{"formula": "TmRu2Ge2", "sg": "I4/mmm", "xc": "DFT (r2SCAN)", "ε_2^inter(0.5 eV)": 27, "ε_2^inter(0.75 eV)": 36, "ε_2^inter(1 eV)": 20, "ε_2^inter(1.25 eV)": 14, "ε_2^inter(1.5 eV)": 11, "ε_2^inter(2 eV)": 16}
{"formula": "AlGaLa", "sg": "No. 187", "xc": "DFT (r2SCAN)", "ε_2^inter(3 eV)": 14, "ε_2^inter(5 eV)": 8.6}
{"formula": "Rh3Zn2Si2", "sg": "R-3m", "xc": "DFT (r2SCAN)", "ε_2^inter(0.5 eV)": 56, "ε_2^inter(0.75 eV)": 25, "ε_2^inter(1 eV)": 19, "ε_2^inter(1.25 eV)": 10, "ε_2^inter(1.5 eV)": 11, "ε_2^inter(2 eV)": 18}
{"formula": "Sc₃Sb₂O₂", "sg": "No. 12", "xc": "DFT (r2SCAN)", "ε_2^inter(0.5 eV)": 18, "ε_2^inter(0.75 eV)": 3.8, "ε_2^inter(1 eV)": 1.7, "ε_2^inter(1.25 eV)": 4.1, "ε_2^inter(1.5 eV)": 5.2, "ε_2^inter(2 eV)": 9.8}
{"formula": "Rh₃CaGe₆", "sg": "No. 63", "xc": "DFT (r2SCAN)", "ε_2^inter(0.5 eV)": 41, "ε_2^inter(0.75 eV)": 31, "ε_2^inter(1 eV)": 25, "ε_2^inter(1.25 eV)": 24, "ε_2^inter(1.5 eV)": 22, "ε_2^inter(2 eV)": 18}
{"formula": "CaLi₂", "sg": "No. 227", "xc": "DFT (r2SCAN)", "ε_2^inter(0.5 eV)": 18, "ε_2^inter(0.75 eV)": 7.1, "ε_2^inter(1 eV)": 4.0, "ε_2^inter(1.25 eV)": 2.7, "ε_2^inter(1.5 eV)": 2.0, "ε_2^inter(2 eV)": 1.4}
{"formula": "AuAg₂Ge", "sg": "No. 216", "xc": "DFT (r2SCAN)", "ε_2^inter(0.5 eV)": 5.8, "ε_2^inter(0.75 eV)": 7.2, "ε_2^inter(1 eV)": 14, "ε_2^inter(1.25 eV)": 43, "ε_2^inter(1.5 eV)": 44, "ε_2^inter(2 eV)": 28}
{"formula": "PtAuZn2", "sg": "Cmmm", "xc": "DFT (r2SCAN)", "ε_2^inter(0.5 eV)": 33, "ε_2^inter(0.75 eV)": 44, "ε_2^inter(1 eV)": 43, "ε_2^inter(1.25 eV)": 23, "ε_2^inter(1.5 eV)": 14, "ε_2^inter(2 eV)": 9.9}
{"formula": "AuCa₂SrN", "sg": "No. 123", "xc": "DFT (r2SCAN)", "ε_2^inter(0.5 eV)": 60, "ε_2^inter(0.75 eV)": 16, "ε_2^inter(1 eV)": 6.9, "ε_2^inter(1.25 eV)": 3.9, "ε_2^inter(1.5 eV)": 3.3, "ε_2^inter(2 eV)": 2.8}
{"formula": "Bi₂Ca", "sg": "No. 141", "xc": "r²SCAN+rVV10", "ε_2^inter(0.5 eV)": 56, "ε_2^inter(0.75 eV)": 39, "ε_2^inter(1 eV)": 35, "ε_2^inter(1.25 eV)": 28, "ε_2^inter(1.5 eV)": 24, "ε_2^inter(2 eV)": 20}
{"formula": "InY₈S₄", "sg": "No. 87", "xc": "r²SCAN+rVV10", "ε_2^inter(0.5 eV)": 45, "ε_2^inter(0.75 eV)": 46, "ε_2^inter(1 eV)": 31, "ε_2^inter(1.25 eV)": 20, "ε_2^inter(1.5 eV)": 16, "ε_2^inter(2 eV)": 11}
{"formula": "Ga₄Ru₄Ba₃", "sg": "No. 217", "xc": "DFT (r2SCAN)", "ε_2^inter(0.5 eV)": 71, "ε_2^inter(0.75 eV)": 65, "ε_2^inter(1 eV)": 55, "ε_2^inter(1.25 eV)": 36, "ε_2^inter(1.5 eV)": 24, "ε_2^inter(2 eV)": 12}
{"formula": "Pd3SnTe", "sg": "Pmc21", "xc": "DFT (r2SCAN)", "ε_2^inter(3 eV)": 9.5, "ε_2^inter(5 eV)": 7.0}
{"formula": "AlZrMg₂", "sg": "No. 123", "xc": "DFT (r2SCAN)", "ε_2^inter(0.5 eV)": 29, "ε_2^inter(0.75 eV)": 23, "ε_2^inter(1 eV)": 20, "ε_2^inter(1.25 eV)": 21, "ε_2^inter(1.5 eV)": 21, "ε_2^inter(2 eV)": 18}
{"formula": "Nb3Au2", "sg": "I4/mmm", "xc": "DFT (r2SCAN)", "ε_2^inter(3 eV)": 16, "ε_2^inter(5 eV)": 8.5}
{"formula": "ordered Mg₀.₅Zn₁.₅Rh", "sg": "No. 11", "xc": "DFT (r2SCAN)", "ε_2^inter(3 eV)": 9.0, "ε_2^inter(5 eV)": 8.2}